Within DFT-HSE06, Bi2MgO4(010) (space group C2/m, no. 12) (6.7-Å-thick slab) is found to have a calculated E_gap of 3.39 eV. CsHS(101) (space group I4/m, no. 87) (12.0-Å-thick slab) was studied in rMS-RPBEl, where its calculated E_gap equals 3.64 eV.